{"compound": "TiW2Mn(110) surface", "space_group": "F-43m", "system": "film thickness 10.8 Å", "method": "rMS-RPBEl", "work function [eV]": 4.58}
{"compound": "CsRbTlBi", "space_group": "Imm2", "method": "PET-OMat-S (machine-learned potential)", "formation energy [eV per atom]": -0.27}
{"compound": "CeRu2P2", "space_group": "I4/mmm", "system": "substitutional sulfur impurity at the phosphorus site (S_P), 1 in every 10 substituted", "method": "r²SCAN+D3(BJ)-ATM", "density of states within about 0.4 eV of the Fermi level [states/eV per atom]": 1.290}
{"compound": "Fe3Co4", "space_group": "R3m", "system": "neutral Co vacancy (next to 4 Co and 4 Fe), 28-atom cell", "method": "SOGGA", "density of states within about 0.4 eV of the Fermi level [states/eV per atom]": 1.017, "spin polarisation near the Fermi level [%]": -60.71, "net spin moment of the cell [μB]": 56.87, "largest spin moment on one atom [μB]": 2.696}
{"compound": "RhAg7", "space_group": "Fm-3m", "system": "neutral rhodium vacancy (V_Rh), 32-atom host supercell", "method": "DFT-PBEsol", "density of states within about 0.4 eV of the Fermi level [states/eV per atom]": 0.430}
{"compound": "Mg4GaSn(101) surface", "space_group": "P4/mmm", "system": "film thickness 3.8 Å", "method": "DFT-r2SCAN", "mean distance to the nearest neighbour [Å]": 2.750, "distance between the film's outermost nuclei [Å]": 1.520, "shortest distance between two atoms [Å]": 2.716}
{"compound": "YCo2B2C", "space_group": "I4/mmm", "method": "DFT-PBEsol", "theoretical band gap [eV]": 0.00}
{"compound": "In3GaAl4As8", "space_group": "Cm", "system": "neutral indium vacancy (V_In) (site 3 of 3), 32-atom host supercell", "method": "DFT-PBEsol", "remark": "doubtful", "net spin moment of the cell [μB]": 0.078, "largest spin moment on one atom [μB]": 0.015}
{"compound": "CaMgLa2", "space_group": "P4mm", "system": "neutral Ca-on-Mg antisite, 32-atom cell, from the pure elements", "method": "MACE-MPA-0 (machine-learned potential)", "formation energy [eV]": 0.47}
{"compound": "GaAl3As4", "space_group": "Pmm2", "system": "substitutional beryllium impurity at the aluminum site (Be_Al) (site 1 of 2), 1 in every 12 substituted", "method": "DFT-HSE06", "theoretical widest gap near the Fermi level [eV]": 1.964, "theoretical gap between filled and empty levels [eV]": 0.000, "experiment": "undoped Ga0.25Al0.75As (alloy, F-43m): band gap 2.0 eV (300 K, indirect, Schottky barrier photoresponse)"}
{"compound": "MoAlN2", "space_group": "P3m1", "system": "(11-20) surface, 9.0 Å film", "method": "DFT-PBEsol", "surface energy [J/m²]": 1.33}
{"compound": "MgSnO2(100) surface", "space_group": "Ama2", "system": "film thickness 14.5 Å", "method": "DFT-HSE06", "theoretical smallest direct gap [eV]": 3.059}
{"compound": "Sc2GaAl2N5", "space_group": "R-3m", "method": "DFT-r2SCAN", "lattice constant a [Å]": 3.031, "lattice constant c [Å]": 36.70}
{"compound": "ScAu2Si(001) surface", "space_group": "Cmcm", "system": "film thickness 10.4 Å", "method": "DFT-r2SCAN", "density of states within about 0.2 eV of the Fermi level [states/eV per atom]": 0.508}
{"compound": "Pb2Sn2Te3S", "space_group": "P4/mmm", "method": "HSE12s", "remark": "doubtful: it includes the strain energy of another functional's geometry", "energy of mixing from PbSnS2 and PbSnTe2 in the P4/mmm structure [meV/atom]": 58.62}
{"compound": "TaMo3Se7Te", "space_group": "P3m1", "system": "substitutional bromine impurity at the tellurium site (Br_Te), 1 in every 4 substituted", "method": "rVV10", "remark": "doubtful: the cells may differ in a second way, such as a distortion that only some of them made, so their differences needn't come from the stated change", "substitution energy [eV]": -0.27}
{"compound": "orthorhombic perovskite NaOsO3(100) surface", "system": "film thickness 10.7 Å", "method": "r²SCAN+rVV10", "work function [eV]": 5.22}
{"compound": "CaZnO2(10-10) surface", "space_group": "P3_121", "system": "film thickness 6.3 Å", "method": "DFT-r2SCAN", "ionization energy [eV]": 4.90}
{"compound": "Mg2La3Al7", "space_group": "R-3m", "system": "substitutional indium impurity at the aluminum site (In_Al) (7-fold site), 1 in every 28 substituted", "method": "DFT-r2SCAN", "density of states within about 0.4 eV of the Fermi level [states/eV per atom]": 0.410}
{"compound": "Ta2NiGe", "space_group": "P21/m", "system": "(010) surface, 3.6 Å film", "method": "DFT-HSE06", "density of states within about 0.2 eV of the Fermi level [states/eV per atom]": 0.465}
{"compound": "MgAg2GeO4", "space_group": "I-4", "system": "(100) surface, 7.5 Å film", "method": "DFT-HSE06", "ionization energy [eV]": 7.00}
{"compound": "Na2LiTlCl6", "space_group": "R3", "system": "neutral lithium antisite on the thallium site (Li_Tl), 40-atom host supercell", "method": "DFT-r2SCAN", "mean outward shift of the defect site's first shell of neighbours [Å]": -0.132, "largest shift of a host atom [Å]": 0.939}
{"compound": "Hf4InSn", "space_group": "P4/mcc", "system": "(101) surface, 8.6 Å film", "method": "DFT-r2SCAN", "mean distance to the nearest neighbour [Å]": 2.918, "distance between the film's outermost nuclei [Å]": 7.241, "shortest distance between two atoms [Å]": 2.878}
{"compound": "Ti2V2C3", "space_group": "C2/m", "system": "(010) surface, 6.0 Å film", "method": "DFT-r2SCAN", "remark": "doubtful", "work function [eV]": 3.50}